Computed values

## tetragonal copper gallium telluride (110)/cubic cadmium sulfide (110)
r2SCAN+rVV10 with dielectric-dependent hybrid r2SCAN band edges results
remark: this method missed its lab check
conduction offset (film less substrate): 0.53 eV

## tetragonal praseodymium oxybromide (001)/tetragonal HgCdTe2(001) [zincblende (100)] junction
r2SCAN+rVV10 results
work of separation: 0.18 J/m²
shortest distance across: 3.53 Å
interface dipole: -0.12 eV

## Ga0.1875Al0.8125N/Al0.9375In0.0625N interface, (0001) orientation, at the in-plane lattice constant of AlN
HSE06 + SOC results
electron barrier from the first layer into the second: -0.094 eV
computed first layer's gap: 5.180 eV
computed second layer's gap: 4.974 eV

## B in place of Ge or Si at the interface of Si0.75Ge0.25 on Si(001), 1.69×10¹⁴ per cm²
r2SCAN results
remark: the alloy is an ordered stand-in
segregation energy (from the interior of Si): -0.09 eV
segregation energy (from the interior of Si0.75Ge0.25): 0.02 eV
partition energy (inside Si0.75Ge0.25 less inside Si): -0.11 eV

## tetragonal hafnium oxide (001)/fcc nickel(100) junction
r2SCAN+rVV10 results
remark: this method missed its lab check
electronic permittivity of the film along the normal: 4.44

## rhombohedral nickel subsulfide (10-11)/rock-salt protactinium nitride (100) junction
r2SCAN+rVV10 results
work of separation: 2.62 J/m²
shortest distance across: 1.99 Å
contact potential: 2.05 eV

## tetragonal titanium aluminide (110)/cubic hafnium carbide (100) junction
r2SCAN+rVV10 results
work of separation: 2.42 J/m²
shortest distance across: 2.07 Å
contact potential: -0.22 eV

## a-Si0.6Ti0.4O2/4H-SiC gate stack
dielectric-dependent PBE0 results
remark: a learned potential made the glass
computed insulator gap: 7.065 eV